DFT results

Q: What does r²SCAN+rVV10 give for polar o-ZrO2 co-doped on the cation sublattice with Mg (6.25%) and Ta (12.5%) (no applied stress, one SQS realization with cell contents Zr26Ta4Mg2O64) (remark: not checked against measurements)?
A: The Hill bulk modulus is 196 GPa and the Hill shear modulus is 103 GPa.

Q: What does DFT-LDA give for polar o-HfO2 co-doped on the cation sublattice with Mg (3.12%) and Mo (3.12%) (no applied stress, one SQS realization with cell contents Hf30MgMoO64) (remark: not checked against measurements)?
A: The Hill bulk modulus is 227 GPa and the Hill shear modulus is 115 GPa.

Task: estimate the hybrid DFT (HSE06) result for polar o-Hf0.5Zr0.5O2 co-doped on the cation sublattice with Ge (3.12%) and Ce (3.12%) (no applied stress, one SQS realization with cell contents Hf15Zr15GeCeO64) (remark: not checked against measurements).
Answer: Hill bulk modulus 202 GPa and Hill shear modulus 103 GPa

Q: What does r²SCAN+rVV10 give for Hf0.5Zr0.5O2 in the monoclinic P21/c phase, Ga substituting on 3.12% of cation sites and F on 1.56% of anion sites (no applied stress, one SQS realization with cell contents Zr16Hf15GaO63F) (remark: not checked against measurements)?
A: The Hill bulk modulus is 182 GPa and the Hill shear modulus is 93 GPa.